When gaseous Mo((CH3)3CNH)Br3 is calculated with PBE0-D3(BJ)//ωB97X-D3(BJ) (remark: the singlet is spin-contaminated, so the true gap may be twice this), the singlet–triplet gap (ES − ET) is 30.7 kJ mol⁻¹.
We ran PBE0-D3(BJ)//ωB97X-D3(BJ) on gaseous Rh(PH2)Cl2 (remark: the singlet is spin-contaminated, so the true gap may be twice this) and found that its singlet–triplet gap (ES − ET) is 13.8 kJ mol⁻¹.
We ran PBE0-D3(BJ)//ωB97X-D3(BJ) on gaseous RhH(OH)Cl3 (remark: a species has a lower, rearranged form) and found that its singlet–triplet gap (ES − ET) is 22.4 kJ mol⁻¹.
When gaseous Re(CH3O)Cl4 is calculated with ωB97M-V//ωB97X-D3(BJ) (remark: the singlet is spin-contaminated, so the true gap may be twice this; strong spin-orbit coupling is left out), the singlet–triplet gap (ES − ET) is 31.4 kJ mol⁻¹.
We ran r2SCAN-D4//ωB97X-D3(BJ) on gaseous Ni(SiHCl2)(dmap) (dmap: 1-dimethylamino-2-propoxide) (remark: a ground state's spin is unsure) and found that its singlet–triplet gap (ES − ET) is -11.0 kJ mol⁻¹.
We ran PBE0-D3(BJ)//ωB97X-D3(BJ) on gaseous MoH3Cl (remark: the singlet is spin-contaminated, so the true gap may be twice this) and found that its singlet–triplet gap (ES − ET) is 44.8 kJ mol⁻¹.